Computed values

Formula & System & Functional & Remark & Result \\
\hline
MoCl5 adsorbed on bare GaN(10-10) & coverage 1.01 per nm², intact & ωB97M-V//r2SCAN+rVV10 & not checked against measurements; partly dissociated, with a bond stretched by over 18%; at best metastable, as a reacted form is lower in r2SCAN+rVV10 & adsorption energy, defined as E(adsorbate/surface) − E(surface) − E(free adsorbate) -5.10 eV \\
cyclo[C(CCH2)CHCHCHCH] adsorbed on Ni-terminated δ-Ni2Si(100) (axes b < a < c) precovered with 15.3 Si per nm² & A = 1.05 nm² & r2SCAN+rVV10//rev-vdW-DF2 & the same calculation in rev-vdW-DF2 missed its lab check on clean surfaces; the surface itself rearranges & energy of adsorption (negative = exothermic) -2.66 eV; adsorption energy difference from the bare surface (positive if weaker) 0.67 eV \\
H$_{2}$ adsorbed on (321)-oriented molybdenum after prior adsorption of 2.4 C₅H₅ groups per nm² & A = 1.67 nm² & rev-vdW-DF2 & this method missed its lab check on clean surfaces; the layer has a lower arrangement that the search missed & energy of adsorption (negative = exothermic) -0.39 eV \\
HCHO adsorbed on Ru(0001) precovered with 2.0 CH2CHCHCH2 per nm² & 1.02 nm² cell & r2SCAN+rVV10//rev-vdW-DF2 & the same calculation in rev-vdW-DF2 missed its lab check on clean surfaces & energy of adsorption (negative = exothermic) -1.71 eV; adsorption energy difference from the bare surface (positive if weaker) -0.10 eV \\
HCOOH adsorbed on F-precovered Ir(211) with 12.8 F atoms per nm² & A = 1.09 nm² & rev-vdW-DF2 & this method missed its lab check on clean surfaces & energy of adsorption (negative = exothermic) -1.15 eV; adsorption energy difference from the bare surface (positive if weaker) -0.04 eV \\
RuCl4/RuAl(100) (Al termination, CH3 precoverage 6.5 nm⁻²) & surface cell area 1.07 nm² & rev-vdW-DF2 & this method missed its lab check on clean surfaces; the layer rearranges into a higher form than its reference, and a lower one may exist & energy of adsorption (negative = exothermic) -2.72 eV; adsorption energy difference from the bare surface (positive if weaker) 4.12 eV \\
atomic I adsorbed on RhSi(011) (MnP-type, indexed with b < a < c, Si termination) pre-dosed to 8.8 Cl per nm² & A = 1.58 nm² & optB88-vdW//rev-vdW-DF2 & the same calculation in rev-vdW-DF2 missed its lab check on clean surfaces & energy of adsorption (negative = exothermic) -2.03 eV; adsorption energy difference from the bare surface (positive if weaker) 0.51 eV \\
atomically adsorbed iodine on Mo-covered Mo$_{3}$Si(110) (Si-terminated, initial Mo coverage 17.7 per nm²) & A = 1.35 nm² & r2SCAN+rVV10//rev-vdW-DF2 & the same calculation in rev-vdW-DF2 missed its lab check on clean surfaces & energy of adsorption (negative = exothermic) -4.60 eV; adsorption energy difference from the bare surface (positive if weaker) -2.04 eV \\
SiH$_{3}$N(CH$_{3}$)$_{2}$ adsorbed on Si-terminated CoSi$_{2}$(111) precovered with 5.4 Co per nm² & A = 1.12 nm² & r2SCAN+rVV10//rev-vdW-DF2 & the same calculation in rev-vdW-DF2 missed its lab check on clean surfaces; may include the slab's own magnetism; an adsorbed state may be short-lived; it may split as it lands & energy of adsorption (negative = exothermic) -3.08 eV \\
EtOH adsorbed on β-Si3N4(10-10) with 4.5 NH2 and 4.5 NH per nm² & non-dissociative adsorption, θ = 0.76 nm⁻² & rev-vdW-DF2//r2SCAN+rVV10 & not checked against measurements & adsorption energy, defined as E(adsorbate/surface) − E(surface) − E(free adsorbate) -0.73 eV \\
O$_{2}$ on an initially clean, non-crystalline HfO$_{2}$ surface & non-dissociative adsorption, θ = 0.84 nm⁻² & RPBE-D3//r2SCAN+rVV10 & not checked against measurements; one small patch, and a learned potential made the glass & adsorption energy, defined as E(adsorbate/surface) − E(surface) − E(free adsorbate) -0.13 eV \\
Al(C$_{2}$H$_{5}$)$_{3}$ adsorbate on the Al-terminated θ-CuAl$_{2}$(001) surface carrying 1.1 hfac nm⁻² & 1.83 nm² cell, hfac: hexafluoroacetylacetonate & r2SCAN+rVV10//rev-vdW-DF2 & the same calculation in rev-vdW-DF2 missed its lab check on clean surfaces; the surface itself rearranges & energy of adsorption (negative = exothermic) -1.42 eV \\
OH adsorbed on GaAs(110), with one OH on each top Ga and one H on each top As & coverage 0.74 per nm², intact & rev-vdW-DF2//r2SCAN+rVV10 & not checked against measurements; the surface is metastable, as it has a lower form; at best metastable, as a reacted form is lower in r2SCAN+rVV10; a bond of the surface opens & adsorption energy, defined as E(adsorbate/surface) − E(surface) − E(free adsorbate) -1.95 eV \\
O$_{2}$ on CO/Rh(111) at a precoverage of 9.9 CO/nm² & A = 1.01 nm² & RPBE//rev-vdW-DF2 & the same calculation in rev-vdW-DF2 missed its lab check on clean surfaces & energy of adsorption (negative = exothermic) 0.10 eV \\